Simulation summary

Crystal & Space group & Functional & Volume [Å³/atom] \\
\hline
HfPm$_2$Rb$_2$Se$_6$ & C2/m, No. 12 & r²SCAN+rVV10 & 32.3 \\